Computed values

r²SCAN on HSE06 geometries gives the point defect Ga_{Al} in corundum (alumina) (charge -1, spin 1/2, about C3 symmetry, nucleus: Al with 6 O at 1.85 to 1.99 Å, 4.92 Å from the atom with the most spin, mean of 3 alike) (remark: this charge is never the stable one) a ²⁷Al nuclear quadrupole coupling constant (NQCC) of 2.13 MHz and a local spin population from Voronoi analysis of 0.001 electrons.

rev-vdW-DF2 gives an ordered monolayer of the phosphonic acid C6H7O3P (R-PO(OH)2 → RPO3H* + H*, R = phenyl, H* on a surface anion) on clean Cu2O(111) (3.23 molecules per nm², 1 per cell) (remark: a non-stoichiometric surface may be more stable; includes a rearrangement of the surface) a number of adsorbate–surface bonds averaged over the molecules of 1 per molecule and an O_ads–Cu_surf bond distance of 1.85 Å.

ωB97M-V//ωB97X-D3(BJ) predicts that the gas-phase dissociation TiH2Cl2⁺ (rearranged) → TiH2Cl + Cl⁺ (remark: not checked against measurements) has an E_diss at 0 K of 9.37 eV.

DD-r²SCAN predicts that the point defect Si_{Hf} in monoclinic hafnium oxide (net spin 1 μB at charge +1 and 0 μB at charge 0) (remark: such values missed their lab check) has an effective vibrational quantum ħΩ at charge +1 along the generalized coordinate Q between charge states +1 and 0 of 28 meV, a relaxation energy in charge state 0, from the equilibrium geometry of charge state +1 of 1.64 eV, a Huang–Rhys S of the final charge state 0 after a vertical transition at the geometry of charge state +1 of 47, an effective vibrational quantum ħΩ at charge 0 along the generalized coordinate Q between charge states +1 and 0 of 31 meV and an emission bandwidth at 0 K for electron capture by a center of charge +1 of 0.63 eV.

HSE06 ΔSCF on r²SCAN+rVV10 geometries predicts that an O atom (in Cl3H2Hf2O3; bonded to 2 Hf) of the adsorbed product of the step Hf-O-H* + HfCl4 → Hf-O-HfCl3* + HCl (earlier: HfCl4 binds at O-H and loses Cl as HCl, then H2O replaces the grafted group's Cl with OH, releasing HCl (three times)) on α-cristobalite SiO2(101) with 4.9 single silanols per nm² (coverage 0.61 per nm²) (remark: not checked against measurements; the product may have lower forms) has a ΔBE(O 1s) vs. gas-phase H2O (reference O bonded to 2 H) of -3.48 eV.

LAK on r²SCAN geometries gives a Ga atom (bonded to 4 O; 3.80 Å from the defect) at an O vacancy holding one H (charge +1; as H on metal; the missing O was bonded to 2 In, 1 Ga and 1 Zn; nearest metals Ga at 1.9 Å, Zn at 2.5 Å, In at 2.7 Å, In at 3.1 Å and In at 3.6 Å) in amorphous phase of In-Ga-Zn-O with 3:2:1 cation stoichiometry (remark: such values missed their lab check; a learned potential made the glass) a C_Q(⁷¹Ga) of -14.6 MHz.

PBEsol (partly with r²SCAN force constants) + T-matrix and Boltzmann transport gives the point defect F_{i} in zincblende silicon carbide (charge -1, no free-carrier scattering, 1e20 defects/cm³) (remark: the same calculation in r2SCAN missed its lab check on dopants that give free carriers; the defect's scattering is probably a little low) a mode-averaged phonon-defect scattering rate at ν = 2 THz of 0.16 ns⁻¹, a mode-averaged phonon-defect scattering rate at ν = 3 THz of 0.89 ns⁻¹, a mode-averaged phonon-defect scattering rate at ν = 4 THz of 3.1 ns⁻¹, a mode-averaged phonon-defect scattering rate at ν = 6 THz of 19 ns⁻¹, a mode-averaged phonon-defect scattering rate at ν = 8 THz of 76 ns⁻¹ and a mode-averaged phonon-defect scattering rate at ν = 12 THz of 110 ns⁻¹.

r²SCAN+rVV10 gives a Pca2_1 Hf0.5Zr0.5O2 (111) slab in vacuum (5 cation layers) (polar axis c, Hf and Zr in alternate planes, with 2 H2O taken up on each face and 1 × (H⁺ taken off on the positive face and H⁺ added on the negative face) per 45 Å² cell) (remark: not checked against measurements) a cation interlayer relaxation Δd_1,2 vs. bulk (counted from the P+ surface) of 0.1 %, a cation interlayer relaxation Δd_2,3 vs. bulk (counted from the P+ surface) of -0.3 %, a cation interlayer relaxation Δd_3,4 vs. bulk (counted from the P+ surface) of 0.0 % and a cation interlayer relaxation Δd_4,5 vs. bulk (counted from the P+ surface) of 0.5 %.

PBE0-D3(BJ)/SMD//B3LYP-D4 predicts that the wet chemical oxidation of the Ge-Sn bond in GeSn (cluster model GeH3-SnH3) by aqueous H2O2 (3 further explicit waters, etchant at 1 mol/L, one-step oxidation) (remark: this method missed its lab check) has a Gibbs free energy barrier at 25 °C (largest rise from the reactants or any preceding minimum) of 148.1 kJ mol⁻¹ and a decadic logarithm of the Eyring–Polanyi rate per bond in s⁻¹ at 25 °C with etchant at 1 mol dm⁻³ of -13.1.

B3LYP-D4/C-PCM gives the first transition state in the aqueous cleavage of the Hf-O bond of Hf(OH)3-OTi(OH)3 (a cluster model of doped or mixed HfO2) by HF with H3O⁺ (3 further explicit waters, etchant at 1 mol/L, its parts already together, a path on which the metal first binds the new group; at this point: Hf-F forms) an interatomic distance r(Hf-O) for the bond to the departing group of 2.025 Å, an imag. freq. (abs. value) of 129 cm^-1, a length of the forming Hf–F bond of 2.912 Å and a ∠(forming bond, bond to LG) of 143 deg.

B2GP-PLYP-D3(BJ)//ωB97X-D3(BJ) predicts that the gas-phase dissociative electron attachment e⁻ + WCl5(NHMe) → WCl4(NHMe)⁻ + Cl (remark: not checked against measurements) has a 0 K thermochemical threshold energy of -0.53 eV.

transition-state theory on optB88-vdW//r²SCAN+rVV10 gives the reaction Ta(NMe2)5 → Ta(NMe2)4* + NMe2* (Ta(NMe2)5 = pentakis(dimethylamido)tantalum) at a full inhibitor layer of bis(dimethylamino)dimethylsilane (bound by SiMe2(NMe2)2 → SiC4H12N* + C2H6N*; 1.3 per nm²), less one molecule per cell, on clean W(110) surface (1.48 nm² cell, gas at 10 Pa) (remark: not checked against measurements; its electronic state is in doubt; with estimated vibrations) an Arrhenius activation energy for reaction from the adsorbed state (250 °C) of 1.17 eV and a log10 of the forward rate constant from the adsorbed state (s⁻¹) at 250 °C of -1.7.

DFT-HSE06 predicts that monoclinic (P21/c) ZrO2 with N on 3.12% of the anion sites and F on 3.12% of the anion sites (stress-free, Zr32O60N2F2 cell) (remark: not checked against measurements) has an average ion-clamped dielectric constant ε_∞ of 4.55.

transition-state theory on PBE0-D3(BJ) predicts that the gas-phase reaction MoBr4 + NH3 → MoBr3(NH2) + HBr (remark: not checked against measurements; the barrier from the reactants' complex may be much higher) has a log10 of the pseudo-first-order rate constant in s⁻¹ at 100 Pa of co-reactant and 200 °C of -3.5, a log10 of the pseudo-first-order rate constant in s⁻¹ at 100 Pa of co-reactant and 300 °C of -2.3 and a log10 of the pseudo-first-order rate constant in s⁻¹ at 100 Pa of co-reactant and 400 °C of -1.4.

DFT-HSE06 gives substitutional F on the O site in amorphous In-Ga-O (In:Ga = 3:1) (at an O site originally bonded to In at 2.14 Å, In at 2.19 Å, In at 2.28 Å) (remark: a learned potential made the glass; not checked against measurements; one site in one model) a ΔE_rxn of O vacancy filling (½F2 reference, charge 0 → +1, E_F = E_C, negative when favored) of -4.88 eV and a ΔE_rxn of O vacancy filling (½F2 reference, charge +2 → +1, E_F = E_C, negative when favored) of -4.56 eV.

DFT-HSE06 gives wurtzite-type BeO with magnesium substituted on 4.17% of the cation sites (stress-free, one quasi-random Be46Mg2O48 cell) (remark: not checked against measurements) a thickness-extensional coupling factor squared, k_t² of 0.6 %.

DFT-r2SCAN predicts that hafnium-on-silicon-site plus silicon monovacancy pair in orthorhombic HfSi2 (hafnium disilicide) (space group Cmcm, #63) (remark: this method missed its lab check on diffusion in compounds) has an activation energy for migration along [100] of 1.33 eV, a sum of defect formation energy and migration barrier along a, stoichiometric crystal at 300 °C of 5.40 eV, a diffusion barrier along [100] with the lowest metastable state along the pathway as the energy zero of 1.20 eV, a migration barrier along b of 2.21 eV, a total diffusion barrier along the b axis including defect formation, at stoichiometry and 300 °C of 6.27 eV and an activation energy for migration along [001] of 1.35 eV.

ωB97M-V/C-PCM//B3LYP-D4 gives the reaction Si(OSiH3)3-OH + HO2⁻ (aq, Si-O cleavage, anion O-O bond kept, SiO2 cluster model) (3 further explicit waters, etchant at 1 mol/L, associative path) (remark: this method missed its lab check; the change with temperature is unreliable) a decadic logarithm of the Eyring–Polanyi rate per bond in s⁻¹ at 80 °C with etchant at 1 mol dm⁻³ of 2.0.

PBE0-D3(BJ)//ωB97X-D3(BJ) gives gaseous HfFCl (name: chlorofluorohafnium) an electronic energy of the triplet state with respect to the singlet state of 0.33 eV.

HSE06 on r²SCAN geometries predicts that an O atom (neighbours Zn at 2.05 Å (which has 4 O), Zn at 2.07 Å (4 O), In at 2.26 Å (6 O), In at 2.37 Å (6 O); 3.35 Å from the defect) at an O vacancy holding one H (charge -1; as H on metal; the missing O was bonded to 4 In; nearest metals In at 1.9 Å, In at 2.1 Å, In at 2.3 Å, In at 2.6 Å and Zn at 3.1 Å) in a-In-Zn-O (cation ratio In:Zn = 1:1) (remark: such values missed their lab check; a learned potential made the glass; it may ionize in a larger cell; metals trap two of the electrons, and in HSE06 such forms are almost never as stable as charge +1) has a ¹⁷O quadrupole coupling constant (C_Q) of 3.23 MHz and a η (EFG) of 0.67.

DD-PBE0 gives oxygen vacancy in amorphous In–Ga–Zn–O (In:Ga:Zn = 1:4:1) (174-atom sample no. 2) (remark: a learned potential made the glass; not checked against measurements) a long-range migration enthalpy E_m from the ground-state site, q = +2 of 1.34 eV.

scalar-relativistic Hartree-Fock gives an isolated system of one neutral strontium atom and one neutral iridium atom (lowest electronic state found, head-on collision, by centre-of-mass energy) (remark: not checked against measurements; lacks spin-orbit coupling, which matters here) a distance of closest approach at 3 eV of 2.014 Å, a distance of closest approach at 10 eV of 1.681 Å, a distance of closest approach at 30 eV of 1.443 Å and a distance of closest approach at 100 eV of 1.182 Å.

r²SCAN+rVV10 gives Ag_3 cluster on the clean TiN(100) surface (unreacted with the surface) (remark: this method missed its lab check) an energy of the heaped or upright form less the flat-lying form of 0.60 eV.

transition-state theory on optB88-vdW//r²SCAN+rVV10 predicts that the reaction [C2H3O2]* + Hf(NMe2)4 → NMe2* + [C2H3O2]Hf(NMe2)3* (Hf(NMe2)4 = tetrakis(dimethylamido)hafnium) at a full inhibitor layer of acetic acid (bound by AcOH + OH* → C2H3O2* + H2O; 4.1 per nm²) on amorphous MoO3 with 4.1 OH per nm² (a model of molybdenum's native oxide) (1.46 nm² cell, gas at 10 Pa) (remark: not checked against measurements; a lower path may exist; a structure isn't fully relaxed; from a constrained structure, not a true saddle; includes a rearrangement of the surface; one patch of a glass that a learned potential made; the product can fall back, so it assumes a further step that takes 1 s; the reference layer relaxed to a lower form; with estimated vibrations) has a log10(net TOF / s⁻¹) at 150 °C, without competing reactions of -2.3, a log10(net TOF / s⁻¹) at 250 °C, without competing reactions of -4.5 and a log10(net TOF / s⁻¹) at 350 °C, without competing reactions of -6.4.